Task: estimate the r²SCAN result for orthorhombic AuPt2Pd (Cmmm).
Answer: crystal density 18.34 g/cm^3, energy relative to competing phases 14 meV/atom, cohesive energy E_c 4.76 eV/atom and density of states at the Fermi level 1.28 per eV per atom

Task: estimate the r²SCAN result for rhombohedral Mo4HfC5 (R-3m).
Answer: modulus of rigidity (G) 215 GPa and E 531 GPa

Q: What does r²SCAN give for rhombohedral Co4Nb5Ge (R3m)?
A: The maximum local magnetic moment is 1.71 μB, the μ_0M_s is 0.39 T, the absolute spin polarisation at the Fermi level is 75 % and the energy by which FM order is favored over the best competing order is 17 meV per magnetic atom.

Task: estimate the r²SCAN result for a (010) slab of orthorhombic HfLi4F8 (Pnma).
Answer: surface formation energy 0.56 J/m²

Q: What does r²SCAN give for a (11-20) slab of rhombohedral Ga5Cu3V12N4 (R3)?
A: The surface formation energy is 2.47 J/m².

Q: What does r2SCAN+U give for LaCu6Ta4Tc4O24 (P23)?
A: The maximum local magnetic moment is 1.55 μB and the μ_0M_s is 0.00 T.

Q: What does r²SCAN give for monoclinic VAl2MnTeSe4 (Pm)?
A: The maximum local magnetic moment is 4.31 μB, the μ_0M_s is 0.00 T and the energy by which FM order is favored over the best competing order is -73 meV per magnetic atom.

Q: What does r2SCAN+U+rVV10 give for tetragonal VO7N2 (P4/ncc)?
A: The crystal density is 2.46 g/cm^3 and the energy relative to competing phases is 105 meV/atom.

Q: What does r²SCAN give for triclinic AlSr2S3 (P-1)?
A: The crystal density is 3.00 g/cm^3, the energy relative to competing phases is 128 meV/atom and the cohesive energy E_c is 4.58 eV/atom.

Task: estimate the r2SCAN+rVV10 result for Mg2CoSe3 (Imm2).
Answer: cell volume per atom 24.5 Å3/atom

Q: What does r2SCAN+D4 give for rhombohedral As2TeSe2 (R3m)?
A: The modulus of rigidity (G) is 21 GPa and the E is 52 GPa.

Task: estimate the r²SCAN result for a (001) slab of monoclinic Pd4Ni2Sc (P2_1/m).
Answer: surface formation energy 1.50 J/m²

Q: What does r²SCAN give for NbMn4Rh3 (P-6m2)?
A: The calculated band gap E_g is 0.00 eV.

Q: What does r2SCAN+rVV10 give for AuSnBO4 (P1)?
A: The magnetic moment per atom is 0.00 μB/atom.

Q: What does r2SCANh give for orthorhombic WSnZnO6 (Pbcn)?
A: The ΔE_f is -2.03 eV/atom.

Q: What does HSE give for AlAsO4 (P-62c)?
A: The calculated minimum vertical gap between the valence and conduction bands is 5.82 eV.

Q: What does r2SCAN+rVV10 give for Ag3ZrNbS5 (P3m1)?
A: The magnetic moment per atom is 0.00 μB/atom.

Task: estimate the r²SCAN result for monoclinic Li3Te2 (C2/m).
Answer: crystal density 3.58 g/cm^3, energy relative to competing phases 67 meV/atom and cohesive energy E_c 2.86 eV/atom

Task: estimate the r2SCAN+rVV10 result for Cr2Sn2S5 (Pc).
Answer: cell volume per atom 20.5 Å3/atom

Q: What does r2SCAN+rVV10 give for orthorhombic CmPS3 (P2_12_12_1)?
A: The crystal density is 5.99 g/cm^3, the energy relative to competing phases is 125 meV/atom and the cohesive energy E_c is 4.57 eV/atom.

Task: estimate the r²SCAN result for tetragonal Cu2Fe4YCa2Ge6 (I4/mmm).
Answer: cell volume per atom 17.0 Å3/atom

Task: estimate the r²SCAN result for tetragonal ZnNi7Mn4 (P4mm).
Answer: cell volume per atom 11.6 Å3/atom

Task: estimate the r²SCAN result for orthorhombic Cr5Ge (Cmmm).
Answer: maximum local magnetic moment 2.97 μB, μ_0M_s 0.00 T, absolute spin polarisation at the Fermi level 0.00 % and energy by which FM order is favored over the best competing order -197 meV per magnetic atom

Q: What does r²SCAN give for a (10-13) slab of trigonal Ti2NaKTe4 (P-3m1)?
A: The surface formation energy is 0.28 J/m².

Q: What does r²SCAN give for tetragonal TcZrO4 (I4_1md)?
A: The maximum altermagnetic spin splitting is 0.52 eV, the average altermagnetic (AM) splitting of opposite-spin bands is 0.119 eV and the energy by which the lowest altermagnetic ordering is favored over its best non-AM competitor is 16.7 meV per magnetic atom.

Task: estimate the r²SCAN result for monoclinic Pd2VTiSi2 (P2_1/m).
Answer: maximum local magnetic moment 1.71 μB, μ_0M_s 0.00 T, absolute spin polarisation at the Fermi level 0.00 % and energy by which FM order is favored over the best competing order -65 meV per magnetic atom

Q: What does r2SCAN+rVV10 give for trigonal In2Ge2S3 (P-3m1)?
A: The magnetic moment per atom is 0.00 μB/atom.

Task: estimate the r²SCAN result for Ti3CrCo4Si4 (P-62m) (remark: the magnetic order is undecided).
Answer: maximum local magnetic moment 2.75 μB, μ_0M_s 0.11 T, absolute spin polarisation at the Fermi level 12 % and energy by which FM order is favored over the best competing order -26 meV per magnetic atom

Task: estimate the r2SCAN+U result for triclinic PtMnNiO5 (P-1).
Answer: calculated minimum vertical gap between the valence and conduction bands 1.11 eV

Q: What does r²SCAN give for tetragonal Co2W5Ti3 (P4/mmm)?
A: The cell volume per atom is 15.0 Å3/atom.

Task: estimate the r²SCAN result for V3MnFe2 (P-3m1).
Answer: crystal density 6.73 g/cm^3, energy relative to competing phases 27 meV/atom, cohesive energy E_c 4.55 eV/atom and density of states at the Fermi level 0.45 per eV per atom

Task: estimate the r2SCAN+rVV10 result for GaCl2F (P-1).
Answer: calculated band gap E_g 3.04 eV